[RPBE] Ru diffusion along the Σ3 (112)[1-10] symmetric tilt grain boundary in fcc Rh (remark: the same calculation in r2SCAN missed its lab check; not relaxed in its magnetic state): E_seg relative to the most stable bulk Rh site (negative = bound) = -0.02 eV
[DFT (PBEsol)] P migration along the N-terminated Rh(111)/TiN(111) coincidence interface, 16:13 surface unit cells, twist angle 13.9°, in-plane strain in TiN of -0.4% and -0.4% (remark: the same calculation in r2SCAN missed its lab check; an idealized interface): E_seg relative to the most stable bulk Rh site (negative = bound) = -0.56 eV